Task: estimate the HSE06+D3 result for LaClAt2 (space group R3m) (+1% biaxial strain in the (0001) plane).
Answer: cell volume per atom 40.2 Å3/atom

Task: estimate the PET-OMat-S (machine-learned potential) result for TlCu2InCl6 (space group R-3).
Answer: cell volume per atom 28.7 Å3/atom

Task: estimate the optPBE-vdW result for Y9ZnGa2 (space group Cmmm) (remark: doubtful: it includes the strain energy of another functional's geometry).
Answer: formation enthalpy -0.25 eV atom⁻¹

Task: estimate the WC result for ordered SrAuP0.5As0.5 (space group P-6m2) (uniaxial strain ε = -1.2% along [11-20]).
Answer: cell volume per atom 23.4 Å3/atom

Task: estimate the GAM result for ordered Si0.5Ge0.4Sn0.1 (space group Imm2) (under 2 GPa).
Answer: cell volume per atom 22.6 Å3/atom

Task: estimate the DFT-PBEsol result for Zr3NbMg2C2 (space group P3m1) (ordering with P3m1 symmetry, 17% of pairs unlike).
Answer: density of states within about 0.4 eV of the Fermi energy 0.740 states/eV per atom

Q: What does AM05 give for LiOsCl6 (space group R-3m) (at 1 GPa)?
A: The theoretical band-gap energy is 0.00 eV.

Task: estimate the DFT-PBEsol result for MgZr3Ir2NiGa2 (space group Amm2).
Answer: cell volume per atom 16.8 Å3/atom

Task: estimate the DFT (r2SCAN) result for Sc2NiAlO6 (space group R3).
Answer: calculated density 4.495 g/cm3, mean nearest-neighbour distance 1.940 Å, unit cell dimension a 5.109 Å, lattice parameter c 13.31 Å and Ni-site bond length averaged over the 6 nearest neighbours 1.978 Å

Q: What does PBEsol+SOC give for SrMnSeO6 (space group P312) (lattice parameters set to SrMnSO6 values)?
A: The magnetic moment per atom is 0.33 μ_B/atom.

Q: What does MS1 give for Sc4FeZn3 (space group P4/mmm)?
A: The cell volume per atom is 18.0 Å3/atom.

Q: What does PET-MAD-S 1.6+D3(BJ) (machine-learned potential) give for Li3CuCl4 (space group R3m)?
A: The formation enthalpy is -1.73 eV atom⁻¹.